DFT results

1. monoclinic HfO2 [P21/c], Si on Hf's site next to a vacancy of O, charge -1, spin 1/2, on the O site with 3 Hf at a mean 2.08 Å, about C1 symmetry: r²SCAN on HSE06 geometries net spin on all the Hf atoms 0.22 electrons, net spin on all the O atoms 0.27 electrons, net spin on all the Si atoms 0.51 electrons